Computed values

We ran r2SCAN+rVV10 on Tl₂CdI₂F₂ (I4/mmm) and found that its average Bader charge of Tl is 0.69 e, its average Bader charge of Cd is 1.25 e, its average Bader charge of I is -0.51 e and its average Bader charge of F is -0.81 e.

When TiCr₃Pd₁₂ (P4/mmm) is calculated with DFT-r2SCAN, the average Bader charge of Ti is 1.60 e, the average Bader charge of Cr is 1.01 e and the average Bader charge of Pd is -0.39 e.

When ScMo₂Mn₉ (C2) is calculated with DFT-r2SCAN, the average Bader charge of Sc is 1.56 e, the average Bader charge of Mo is 0.06 e and the average Bader charge of Mn is -0.19 e.

When Ca₃Ga₅Al₆ (Pmmn) is calculated with DFT-r2SCAN, the average Bader charge of Ca is 1.36 e, the average Bader charge of Ga is -1.76 e and the average Bader charge of Al is 0.79 e.

When K₂ThTe₃O₁₂ (Pnma) is calculated with DFT-r2SCAN, the average Bader charge of K is 0.90 e, the average Bader charge of Th is 2.85 e, the average Bader charge of Te is 3.45 e and the average Bader charge of O is -1.25 e.

When La₂UN₄ (Pbam) is calculated with DFT-r2SCAN, the average Bader charge of La is 1.88 e, the average Bader charge of U is 2.51 e and the average Bader charge of N is -1.57 e.

We ran r2SCAN+rVV10 on C₁₆H₁₄O₂S (P1̄) and found that its average Bader charge of C is 0.02 e, its average Bader charge of H is 0.06 e, its average Bader charge of O is -1.25 e and its average Bader charge of S is 1.39 e.

When Mg₄Ag₂Zn₂Ga (P1̄) is calculated with DFT-r2SCAN, the average Bader charge of Mg is 1.49 e, the average Bader charge of Ag is -1.20 e, the average Bader charge of Zn is -1.25 e and the average Bader charge of Ga is -1.08 e.

We ran DFT-r2SCAN on LaScZn₂ (P4/mmm) and found that its average Bader charge of La is 1.06 e, its average Bader charge of Sc is 1.44 e and its average Bader charge of Zn is -1.25 e.

When Nb₂Pd₉Te (P4/mmm) is calculated with DFT-r2SCAN, the average Bader charge of Nb is 1.52 e, the average Bader charge of Pd is -0.34 e and the average Bader charge of Te is 0.01 e.

When CoNiIr₂ (C2/m) is calculated with DFT-r2SCAN, the average Bader charge of Co is 0.47 e, the average Bader charge of Ni is 0.23 e and the average Bader charge of Ir is -0.35 e.

We ran r2SCAN+rVV10 on Tl₂BaTe₂ (R3̄m) and found that its average Bader charge of Tl is 0.37 e, its average Bader charge of Ba is 1.38 e and its average Bader charge of Te is -1.07 e.